formula, case, theory, remark, absolute IR intensity A per cell (E-field perpendicular to the surface) [km/mol]
β-Si3N4(0001) surface terminated with 6.0 OH and 6.0 NH per nm², "band of the antisymmetric Si-N stretch of NH bonded to two Si (mixed with the bend of OH bonded to Si; one mode per cell) at the reacting site after the step O-H* + HfCl4 → O-HfCl3* + HCl, 1.5 nm² cell", DFT (PBEsol), not checked against measurements; the product may have lower forms, 0.1
α-cristobalite SiO2(101) with 4.9 single silanols per nm², "band of the Zr-O stretch of OH bonded to Zr (one mode per cell) at the reacting site after the step Zr-O-H* + Hf(NMe2)4 → Zr-O-Hf(NMe2)3* + HNMe2 (earlier: ZrCl4 binds at O-H and loses Cl as HCl, then H2O replaces the grafted group's Cl with OH, releasing HCl (three times)), 1.6 nm² cell", r2SCAN+rVV10, "not checked against measurements; the product may have lower forms; less sure, as it couples to atoms that were held", 1.0
bare Ru(0001), "band of the Ru-O stretch of O bonded to C and Ru (2 modes per cell) at the reacting site after the step W(CO)6 → W(CO)5* + CO*, 1.0 nm² cell", r2SCAN+rVV10, not checked against measurements; the product may have lower forms, 1.1
clean Al(111) surface, "band of the antisymmetric Al-F stretch of F bonded to two Al (one mode per cell) at the reacting site after the step MoF6 → MoF5* + F*, 1.1 nm² cell", DFT (PBEsol), not checked against measurements; the product may have lower forms, 1.9
OH-terminated amorphous InGaZnO4 (6.9 OH nm⁻²), "band of the skeletal bend at OH bonded to Ga and In (mixed with the skeletal bend at C bonded to three C and N; In-O stretch of OH bonded to Ga and In; one mode per cell) at the reacting site before the step O-SiH2(NHtBu)* + H2O → O-SiH2(OH)* + tBuNH2 (earlier: SiH2(NHtBu)2 binds at O-H and loses NHtBu as tBuNH2), 1.2 nm² cell", rev-vdW-DF2, "not checked against measurements; one small patch, and a learned potential made the glass; less sure, as it couples to atoms that were held", 0.0
otherwise H-terminated Si(110), "band of the Si-H stretch of SiH bonded to Ge and two Si (one mode per cell) beside the reacting site before the step SiH3CH3(g) → SiH2CH3* + H* (at two bonded surface atoms (bare Ge and bare Ge)), 1.3 nm² cell", rev-vdW-DF2, not checked against measurements, 10
bare Mo(110), "band of the antisymmetric W-Cl stretch of Cl bonded to Mo and W (one mode per cell) at the reacting site before the step WCl4* → WCl3* + Cl* (earlier: WCl5 dissociates at its bond to Cl), 1.1 nm² cell", r2SCAN+rVV10, not checked against measurements, 0.0
uncovered AlN(10-10), "band of the C-H stretch of CH3 bonded to N (the 3rd highest in wavenumber of 6 such; one mode per cell) at the reacting site after the step Hf(NMe2)4 → Hf(NMe2)3* + NMe2*, 0.9 nm² cell", HSE06-D3(BJ), "not checked against measurements; this method's intensities are noisy here, and weak ones by twofold or more; the product may have lower forms", 0.2
"Ir(111), with a quarter layer of O in fcc hollows (2×2)", "band of the skeletal bend at C bonded to three C and Pt (mixed with the Pt-C stretch of CH bonded to two C, Ir and Pt; the lower in wavenumber of 2 such; one mode per cell) at the reacting site after the step Pt(MeCp)Me3 → C9H15Pt* + H* (Pt(MeCp)Me3 dissociates at a C-H bond of the ring's methyl), 1.0 nm² cell", DFT (PBEsol), not checked against measurements; the product may have lower forms, 7.1
"W(110), with half a layer of O in threefold hollows (2×1)", "band of the antisymmetric W-O stretch of O bonded to Si and three W (the lower in wavenumber of 2 such; one mode per cell) at the reacting site after the step SiMe3(NMe2) → SiMe3* + NMe2*, 1.1 nm² cell", rev-vdW-DF2, not checked against measurements; the product may have lower forms, 0.1
hydroxyl-covered (0001) face of alpha-Al2O3 with 15.3 bridged OH groups/nm², "band of the O-H stretch of hydrogen-bonded OH bonded to two Al and Ti (the higher in wavenumber of 2 such; one mode per cell) at the reacting site after the step O-SiMe3* + TiCl4 → O-TiCl3* + SiMe3Cl (earlier: SiMe3(NMe2) binds at O-H and loses NMe2 as HNMe2), 1.4 nm² cell", r2SCAN+rVV10, not checked against measurements; the product may have lower forms, 2.2
"Si0.5Ge0.5(100) surface with OH on the dimer Si and H on the dimer Ge, in a zigzag pattern along each row", "band of the bend of GeH bonded to Ge and two Si (2 modes per cell) at the reacting site before the step O-H* + Hf(NMe2)4 → O-Hf(NMe2)3* + HNMe2, 1.2 nm² cell", DFT (PBEsol), not checked against measurements; one random arrangement of the alloy, 0.6
uncovered GaN(10-10), "band of the symmetric C-H stretch of CH3 bonded to N (8 modes per cell) at the reacting site after the step Hf(NMe2)4 → Hf(NMe2)3* + NMe2*, 1.0 nm² cell", r2SCAN+rVV10, not checked against measurements; the product may have lower forms, 140